First-principles data

WNbVCrC3 (space group Pm) was studied in DFT-r2SCAN, where its density of states within about 0.4 eV of the Fermi level equals 0.587 states/eV per atom.